Simulation summary

According to PBEsol+D3, Sr4O3F2 (110) (C2/m) (t_film = 10.2 Å) has a calculated band gap of 2.63 eV. According to PBEsol, Sc6MoAs2 (10-10) (P-62m) (t_film = 12.6 Å) has a calculated band gap of 0.00 eV. At the PBEsol level, HfTiNi2Si2 (11-20) (R3m) (t_film = 9.9 Å) shows a calculated band gap of 0.00 eV. At the HSE06 level, HfTiTaPd (110) (P4mm) (t_film = 11.4 Å) shows a calculated band gap of 0.00 eV. At the HISS level, KLiRhF6 (11-20) (P312) (t_film = 7.8 Å) shows a calculated band gap of 1.69 eV. At the r2SCAN level, a (100) film of YPdAs (thickness t ≈ 14 Å (ordered-cell indices), Lu substitution at the outermost Y sites) shows a calculated band gap of 0.00 eV. At the HSE06 level, HfVO4 (100) (C2/m) (t_film = 12.1 Å) shows a calculated band gap of 3.04 eV. According to PBEsol, HfNbMnCo (110) (F-43m) (t_film = 8.7 Å) has a calculated band gap of 0.00 eV. According to HISS, LaCuO3 (Pbcm) has a calculated band gap of 3.05 eV. At the HSE06 level, B2AsP (P-4m2) shows a calculated band gap of 1.82 eV. At the HSE06 level, Be2GeSiP4 (I-4) shows a calculated band gap of 1.58 eV. At the rVV10 level, a sheet of ZrTi2Sn2S10 (C2/m) (1-layer) shows a calculated band gap of 0.59 eV.